With PBEsol, we obtain for MgPt6Al (P4/mmm) a B_0 of 231 GPa.

With vdW-DF3-opt1, we obtain for NaCs₂SbSe₄ (I4̄2m) a B_0 of 17 GPa.

With PBEsol, we obtain for Zn₅S₂Te₃ (I4̄m2) a B_0 of 59 GPa.

With r2SCAN, we obtain for A15 Mo₃Ge a B_0 of 253 GPa.

Calculations on MgHgCd₂S₄ (Pmm2) with PBEsol yield a B_0 of 60 GPa.

With PET-OMat-S (machine-learned potential), we obtain for quaternary Heusler AlNiCoMn a B_0 of 167 GPa.

Calculations on Al₄GaN₅ (I4̄) with PET-MAD-S 1.6 (machine-learned potential) yield a B_0 of 194 GPa.

Calculations on Y₃MgO (Pm3̄m) with PBEsol yield a B_0 of 74 GPa.

With PET-OMAD-S (machine-learned potential), we obtain for TiMo (Cmmm) a B_0 of 170 GPa.

Calculations on CoGa2 (P4/mmm) with PBEsol yield a B_0 of 136 GPa.

With PET-MAD-S 1.6 (machine-learned potential), we obtain for GaBaPO (P3m1) a B_0 of 68 GPa.

Calculations on TaV3Pt4 (I4/mmm) with PBEsol yield a B_0 of 270 GPa.

Calculations on Cs₆Fr₂Te₃Se (Fmm2) with PBEsol yield a B_0 of 12 GPa.

Calculations on InZrHfN (P3̄m1) with PBEsol yield a B_0 of 151 GPa.

Calculations on Mo₂CrSi (Ama2) with PBEsol yield a B_0 of 264 GPa.

Calculations on Ni₅Co₂Fe (P2/m) with PBEsol yield a B_0 of 230 GPa.

With PET-MAD-S 1.6 (machine-learned potential), we obtain for AlZn₂LaGe (Imm2) a B_0 of 77 GPa.

Calculations on Zn₂HgTe₃ (P3m1) with PET-OMAD-S (machine-learned potential) yield a B_0 of 46 GPa.

With MACE-MPA-0 (machine-learned potential), we obtain for PbSn₃Ge₈ (Cm) a B_0 of 51 GPa.

Calculations on CaBaF₂ (R3̄m) with PBEsol yield a B_0 of 41 GPa.

With PBEsol, we obtain for Ga₄Ir₂Sc (R3̄m) a B_0 of 154 GPa.

Calculations on Mo4InGeC2 (P-6m2) with PET-MAD-S 1.6 (machine-learned potential) yield a B_0 of 175 GPa.

Calculations on RbCs₃S₂ (P4̄m2) with PET-MAD-S 1.6 (machine-learned potential) yield a B_0 of 16 GPa.

With PET-MAD-S 1.6 (machine-learned potential), we obtain for ScBaTe₂F (P4/mmm) a B_0 of 53 GPa.

Calculations on Sn₅S₃Se₂ (Immm) with PBEsol yield a B_0 of 59 GPa.

Calculations on RuWO5 (Amm2) with PBEsol yield a B_0 of 219 GPa.

With HSE12s, we obtain for SrCaHg2Sn2 (P3m1) a B_0 of 43 GPa.

With HISS, we obtain for AgAuSr₂ (P4/mmm) a B_0 of 30 GPa.

With SevenNet-l3i5 (machine-learned potential), we obtain for Sn5SSe3Te (R3m) a B_0 of 35 GPa.

With PBEsol, we obtain for NaCl-type CdSe a B_0 of 72 GPa. Experimentally, CdSe (Fm-3m) has a bulk modulus of 74 GPa (6-coordinate, high-pressure phase).

With MACE-MPA-0 (machine-learned potential), we obtain for NaK₃Cl₄ (Cmmm) a B_0 of 17 GPa.

Calculations on SnPbAuBr7 (P1) with PET-MAD-S 1.6 (machine-learned potential) yield a B_0 of 14 GPa.